Calculations on an O atom (neighbours In at 2.10 Å (which has 6 O), In at 2.22 Å (6 O), In at 2.24 Å (6 O), In at 2.30 Å (5 O); 2.74 Å from the defect) at an O vacancy holding one H (charge -1; as H on metal; the missing O was bonded to 4 In; nearest metals In at 1.9 Å, In at 1.9 Å, In at 2.2 Å, In at 2.7 Å and In at 3.9 Å) in amorphous phase of In-Ga-Zn-O with 4:1:1 cation stoichiometry with HSE06 on r²SCAN geometries (remark: such values missed their lab check; a learned potential made the glass; it may ionize in a larger cell; metals trap two of the electrons, and in HSE06 such forms are almost never as stable as charge +1) yield a ¹⁷O quadrupole coupling C_Q (eQV_zz/h) of -3.09 MHz and an EFG tensor asymmetry of 0.48.

With LAK on r²SCAN geometries, we obtain for an O atom (bonded to 2 In and 2 Zn; 3.07 Å from the defect) at an O vacancy with one H 3.5 Å away (charge -1; as H on metal; the missing O was bonded to 1 In, 1 Ga and 1 Zn; the metals nearest to the vacant site are Zn at 1.7 Å, In at 1.9 Å, In at 2.4 Å, Zn at 3.3 Å and In at 3.4 Å) in amorphous phase of In-Ga-Zn-O with 2:1:2 cation stoichiometry (remark: such values missed their lab check; a learned potential made the glass; it may ionize in a larger cell; metals trap two of the electrons, and in HSE06 such forms are almost never as stable as charge +1) a ¹⁷O quadrupole coupling C_Q (eQV_zz/h) of -1.72 MHz.